Simulation summary

r2SCAN+rVV10 gives the band of the rock of SiH2 bonded to N and O (one mode per cell) at the reacting site before the step O-H* + O-SiH2(NEt2)* → (O)2SiH2* + HNEt2 (earlier: SiH2(NEt2)2 binds at O-H and loses NEt2 as HNEt2) on a-InGaZnO4 terminated by OH at an areal density of 6.9 nm⁻² (1.2 nm² cell) (remark: not checked against measurements; one small patch, and a learned potential made the glass) an IR intensity per cell from the dynamic dipole normal to the surface of 8.2 km/mol. r2SCAN+rVV10 gives the band of the symmetric Mo-Cl stretch of Cl bonded to Mo (one mode per cell) at the reacting site after the step O-MoCl4* + N2H4 → O-MoCl3(NHNH2)* + HCl (earlier: MoCl5 binds at O-H and loses Cl as HCl) on OH-terminated α-cristobalite SiO2(101) with 4.9 single Si-OH groups per nm² (1.6 nm² cell) (remark: not checked against measurements; the product may have lower forms; less sure, as it couples to atoms that were held) an IR intensity per cell from the dynamic dipole normal to the surface of 3.5 km/mol. r2SCAN+rVV10 predicts that the band of the skeletal bend at N bonded to two C and Ge (mixed with the Ge-N stretch of N bonded to two C and Ge; motion of the slab's own bonds; one mode per cell) at the reacting site after the step SiMe3(NMe2) → SiMe3* + NMe2* on clean germanium (100) surface with p(2×2) dimer buckling (1.3 nm² cell) (remark: not checked against measurements; the product may have lower forms) has an IR intensity per cell from the dynamic dipole normal to the surface of 2.0 km/mol. PBEsol predicts that the band of the antisymmetric N-H stretch of NH2 bonded to Si (the higher in wavenumber of 2 such; one mode per cell) at the reacting site after the step N-H* + SiMe3(NMe2) → N-SiMe3* + HNMe2 on a-Si3N4 with NH2 and NH surface densities of 4.3 and 4.3 nm⁻² (1.2 nm² cell) (remark: not checked against measurements; one small patch, and a learned potential made the glass; the product may have lower forms; rough, from few k-points) has an infrared band strength per cell, summed over the two in-plane axes of 56 km/mol. rev-vdW-DF2 predicts that the band of the rock of CH2 bonded to two C (mixed with the rock of CH3 bonded to C; one mode per cell) at the reacting site after the step Si-H* + Ru(EtCp)(dmpd) → Si-Ru(EtCp)* + Hdmpd (dmpd = 2,4-dimethylpentadienyl) on H/Si(100)-(2×1) at 1 ML coverage (one H on each dimerized Si) (1.2 nm² cell) (remark: not checked against measurements; the product may have lower forms) has an IR intensity per cell from the dynamic dipole normal to the surface of 0.6 km/mol. rev-vdW-DF2 predicts that the band of the symmetric Mo-C stretch of C bonded to three Mo, O and Ru (mixed with the antisymmetric Ru-C stretch of C bonded to three Mo, O and Ru; the lower in wavenumber of 2 such; one mode per cell) at the reacting site after the step Ru(dmbd)(CO)3 → Ru(dmbd)(CO)2* + CO* (dmbd = 2,3-dimethylbutadiene) on Mo(110) with no preadsorbed species (1.1 nm² cell) (remark: not checked against measurements; the product may have lower forms) has an IR intensity per cell from the dynamic dipole normal to the surface of 1.2 km/mol. HSE06-D3(BJ) predicts that the band of the symmetric N-C stretch of CH3 bonded to N (the higher in wavenumber of 2 such; 3 modes per cell) at the reacting site after the step Hf(NMe2)4 → Hf(NMe2)3* + NMe2* on bare AlN(10-10) (0.9 nm² cell) (remark: not checked against measurements; this method's intensities are noisy here, and weak ones by twofold or more; the product may have lower forms) has an IR intensity per cell from the dynamic dipole normal to the surface of 42 km/mol.